{"formula": "ordered Cs₀.₅K₀.₅LaMg₄Al₄N₈", "sg": "I4/m", "case": "spin-restricted", "xc": "r2SCAN", "E_f [eV per atom]": -1.23}
{"formula": "ScZr₇Ni₄Pd₄Sn₈", "sg": "Imm2", "xc": "r2SCAN", "E_f [eV per atom]": -0.79}